Task: estimate the HSE06 result for a sheet of HfSnS4.
Answer: electron affinity 5.97 eV

Q: What does SCAN give for a sheet of As2S3 (-1% uniaxial strain in its plane, at right angles to a shortest lattice vector)?
A: The electron affinity is 3.78 eV.

Q: What does PBEsol give for an ultrathin sheet of CdPb3O4 (isotropic in-plane strain of +0.8%)?
A: The electron affinity is 2.49 eV.

Q: What does PW91 give for an ultrathin sheet of PbBr2?
A: The electron affinity is 4.34 eV.

Task: estimate the HSE06@PBE result for a sheet of PdTe2 (-1% biaxial strain in its plane).
Answer: electron affinity 3.72 eV

Q: What does r²SCAN give for an ultrathin sheet of Pb2Sn2I7Br (isotropic in-plane strain of +2%) (remark: doubtful)?
A: The electron affinity is 4.04 eV.

Q: What does LDA+U give for an ultrathin sheet of CdSnBr6?
A: The electron affinity is 5.15 eV.

Q: What does HSE06@PBE give for an ultrathin sheet of Bi2Te3?
A: The electron affinity is 4.33 eV.

Q: What does PBE+D3(BJ) give for an ultrathin sheet of Sn3GeSSe7 (isotropic in-plane strain of -1%) (remark: doubtful)?
A: The electron affinity is 5.48 eV.

Q: What does PBE give for an ultrathin sheet of GaSbSe2Te (isotropic in-plane strain of +4.5%) (remark: doubtful)?
A: The electron affinity is 5.56 eV.

Task: estimate the WC result for an ultrathin sheet of Hf2TeSeS2 (isotropic in-plane strain of +1%).
Answer: electron affinity 4.92 eV

Q: What does PBE+D3(BJ)+SOC give for an ultrathin sheet of Sb2SeTe2 (+1% uniaxial strain along the shortest lattice vector, other dimensions fixed) (remark: doubtful)?
A: The electron affinity is 4.89 eV.

Q: What does PBE give for an ultrathin sheet of MoTe2?
A: The electron affinity is 3.80 eV.

Task: estimate the vdW-DF-C09 result for an ultrathin sheet of SrBi2Te4.
Answer: electron affinity 4.36 eV

Q: What does PBEsol give for an ultrathin sheet of MnBi2Te4?
A: The electron affinity is 4.17 eV.

Q: What does LDA give for a sheet of BiSb3Se2Te4?
A: The electron affinity is 4.80 eV.

Task: estimate the revTPSS result for an ultrathin sheet of HfTiS2Se2 (isotropic in-plane strain of +0.8%).
Answer: electron affinity 5.46 eV

Q: What does rSCAN give for an ultrathin sheet of TiSnTeSSe2 (isotropic in-plane strain of +1%)?
A: The electron affinity is 5.69 eV.

Q: What does PBE give for a sheet of GeBiSbTe4?
A: The electron affinity is 4.22 eV.

Q: What does HSE03 give for an ultrathin sheet of Bi2InSbTe6 (remark: doubtful)?
A: The electron affinity is 4.50 eV.

Task: estimate the revPBE+D3(BJ) result for a sheet of BSb.
Answer: electron affinity 4.18 eV

Q: What does RPBE give for an ultrathin sheet of Pt4Tl2Bi3Br3 (remark: doubtful)?
A: The electron affinity is 3.48 eV.

Q: What does PBE give for an ultrathin sheet of ZrPtS2Se2 (remark: doubtful)?
A: The electron affinity is 5.21 eV.

Task: estimate the HSEsol result for an ultrathin sheet of SnTe2.
Answer: electron affinity 5.37 eV

Task: estimate the PBE0@PBE result for an ultrathin sheet of CaHCl.
Answer: electron affinity 1.40 eV

Q: What does PBEsol give for an ultrathin sheet of PbTaVS6?
A: The electron affinity is 5.55 eV.

Task: estimate the rev-vdW-DF2 result for a sheet of WMoS2Te2 (+1.2% biaxial strain in its plane).
Answer: electron affinity 4.04 eV

Q: What does PBE give for an ultrathin sheet of ZrSSe (cell parameters taken from PtSSe)?
A: The electron affinity is 5.22 eV.

Task: estimate the PBE0@PBE result for an ultrathin sheet of ordered AlTe0.5Se0.5 (isotropic in-plane strain of +2%) (remark: doubtful).
Answer: electron affinity 3.17 eV

Q: What does HSE06@PBE give for a sheet of Hf2ZrS3Se3 (+0.5% uniaxial strain along a shortest lattice vector)?
A: The electron affinity is 4.70 eV.

Q: What does PBEsol give for a sheet of CoPS4?
A: The electron affinity is 4.93 eV.

Q: What does LDA give for a sheet of InScSe3 (remark: doubtful)?
A: The electron affinity is 4.85 eV.